Calculated properties

[DFT-r2SCAN] SnInRh₃Se₂ [R3̄m, #166]: single-axis rms displacement u_rms (Rh, 298 K) = 0.100 Å, single-axis rms displacement u_rms (In, 298 K) = 0.089 Å, single-axis rms displacement u_rms (Sn, 298 K) = 0.091 Å, single-axis rms displacement u_rms (Se, 298 K) = 0.085 Å